alpha-GeTe [R3m], Er substitutional on Ge
functional: DD-RSH-CAM
minimum Er–Te interatomic distance in charge state +1: 3.05 Å
off-centre displacement of the Er atom at charge +1: 0.32 Å